Computed values

1. C22H28MgN2O10 [P-1]: r²SCAN+rVV10 shifted to the HSE06 gap RI (long-wavelength limit) 1.74, electronic part of the relative permittivity (εel) 3.04, n at 589 nm 1.81, Δn (long-wavelength limit) 0.482, birefringence Δn at 589 nm 0.577, Abbe number Vd 14
2. C8H20N2O4 [P-1]: r²SCAN+rVV10 shifted to the HSE06 gap RI (long-wavelength limit) 1.56, electronic part of the relative permittivity (εel) 2.42, n at 589 nm 1.57, Δn (long-wavelength limit) 0.126, birefringence Δn at 589 nm 0.137, Abbe number Vd 58
3. CsNi(CN)2Br [I4/mmm]: r²SCAN shifted to the HSE06 gap RI (long-wavelength limit) 1.80, electronic part of the relative permittivity (εel) 3.25, n at 589 nm 1.85, Δn (long-wavelength limit) 0.023, birefringence Δn at 589 nm 0.077, Abbe number Vd 20
4. CaPd2F6 [C2/c]: r²SCAN shifted to the HSE06 gap RI (long-wavelength limit) 1.77, electronic part of the relative permittivity (εel) 3.15, n at 589 nm 1.87, Δn (long-wavelength limit) 0.225, birefringence Δn at 589 nm 0.334, direct absorption edge (α = 1 μm⁻¹) 2.75 eV
5. RuAgF7 [P2_1/c]: r²SCAN+rVV10 shifted to the HSE06 gap RI (long-wavelength limit) 2.00, electronic part of the relative permittivity (εel) 3.98, n at 589 nm 2.22, Δn (long-wavelength limit) 0.408, birefringence Δn at 589 nm 0.747, direct absorption edge (α = 1 μm⁻¹) 2.67 eV
6. dierbium trisulfide [Pnma]: r²SCAN shifted to the HSE06 gap RI (long-wavelength limit) 2.66, electronic part of the relative permittivity (εel) 7.05, n at 589 nm 2.93, Δn (long-wavelength limit) 0.065, birefringence Δn at 589 nm 0.124, direct absorption edge (α = 1 μm⁻¹) 2.09 eV
7. Li2HP3O9 [P1]: r²SCAN shifted to the HSE06 gap RI (long-wavelength limit) 1.59, electronic part of the relative permittivity (εel) 2.54, n at 589 nm 1.60, Δn (long-wavelength limit) 0.025, birefringence Δn at 589 nm 0.025, Abbe number Vd 87
8. C10H8CuN2O6V2 [P-1]: r²SCAN+rVV10 shifted to the HSE06 gap RI (long-wavelength limit) 1.92, electronic part of the relative permittivity (εel) 3.68, n at 589 nm 1.97, Δn (long-wavelength limit) 0.346, birefringence Δn at 589 nm 0.382, Abbe number Vd 23
9. NpTh2Rb3N6 [C2/m]: r²SCAN shifted to the HSE06 gap RI (long-wavelength limit) 2.42, electronic part of the relative permittivity (εel) 5.84, n at 589 nm 2.61, Δn (long-wavelength limit) 0.376, birefringence Δn at 589 nm 0.484, direct absorption edge (α = 1 μm⁻¹) 2.56 eV
10. GaAgTeSe [I2_12_12_1]: r²SCAN+rVV10 shifted to the HSE06 gap RI (long-wavelength limit) 2.87, electronic part of the relative permittivity (εel) 8.22, n at 589 nm 3.25, Δn (long-wavelength limit) 0.021, birefringence Δn at 589 nm 0.090, direct absorption edge (α = 1 μm⁻¹) 1.41 eV
11. NbMnBiO5 [P-1]: r²SCAN+U shifted to the HSE06 gap RI (long-wavelength limit) 2.08, electronic part of the relative permittivity (εel) 4.34, n at 589 nm 2.15, Δn (long-wavelength limit) 0.062, birefringence Δn at 589 nm 0.068, Abbe number Vd 23
12. zirconium disulphide [R-3m]: r²SCAN+rVV10 shifted to the HSE06 gap RI (long-wavelength limit) 2.82, electronic part of the relative permittivity (εel) 7.96, n at 589 nm 3.27, Δn (long-wavelength limit) 0.402, birefringence Δn at 589 nm 0.579, direct absorption edge (α = 1 μm⁻¹) 2.54 eV; vs expt.: ZrS2 (P-3m1): refractive index 1.74 (along c), electronic permittivity 9.23 (in the basal plane, infrared reflectivity)
13. UGeI6 [C2/m]: r²SCAN+rVV10 shifted to the HSE06 gap RI (long-wavelength limit) 2.34, electronic part of the relative permittivity (εel) 5.46, n at 589 nm 2.53, Δn (long-wavelength limit) 0.187, birefringence Δn at 589 nm 0.317, direct absorption edge (α = 1 μm⁻¹) 2.24 eV
14. Hg2RhF8 [P-1]: r²SCAN shifted to the HSE06 gap RI (long-wavelength limit) 1.82, electronic part of the relative permittivity (εel) 3.32, n at 589 nm 1.92, Δn (long-wavelength limit) 0.160, birefringence Δn at 589 nm 0.288, direct absorption edge (α = 1 μm⁻¹) 2.36 eV
15. KFr3Po2 [P-4m2]: r²SCAN shifted to the HSE06 gap + SOC RI (long-wavelength limit) 2.10, electronic part of the relative permittivity (εel) 4.42, n at 589 nm 2.38, Δn (long-wavelength limit) 0.003, birefringence Δn at 589 nm 0.004, direct absorption edge (α = 1 μm⁻¹) 1.69 eV
16. InMnTlI4 [P2_1/m]: r²SCAN+U+rVV10 shifted to the HSE06 gap RI (long-wavelength limit) 2.29, electronic part of the relative permittivity (εel) 5.25, n at 589 nm 2.45, Δn (long-wavelength limit) 0.139, birefringence Δn at 589 nm 0.175, Abbe number Vd 11